compound  symmetry  method  remark  formation energy from the elements [eV atom⁻¹]
Nb<sub>2</sub>PdSi<sub>2</sub>  No. 71  DFT (PBEsol)  -  -0.74
In<sub>2</sub>CdF<sub>4</sub>  No. 139  r2SCAN+rVV10  -  -2.17
AuMn3N  Pm-3m, #221  DFT (r2SCAN)  not the ground state  -0.52
Lu<sub>2</sub>ScInO  No. 123  optB88-vdW  -  -1.49
H<sub>6</sub>S<sub>2</sub>IBr  No. 160  r2SCAN-L  doubtful: it includes the strain energy of another functional's geometry  -0.25
Ga<sub>6</sub>P<sub>3</sub>Sb<sub>2</sub>As  No. 8  hybrid DFT (HSE06)  -  -0.36
WVS2Se2  P3m1  HSE06+D3(BJ)  -  -0.91
TiAuZn<sub>2</sub>  No. 225  DFT (PBEsol)  -  -0.25
Nb<sub>3</sub>Mo<sub>2</sub>WB<sub>6</sub>  No. 5  LAK  doubtful: it includes the strain energy of another functional's geometry  -0.64
BaCdF<sub>4</sub>  No. 36  DFT (r2SCAN)  -  -3.30
TiCuAg  No. 194  optB88-vdW  -  0.00
AcSBr  No. 129  hybrid DFT (HSE06)  -  -2.42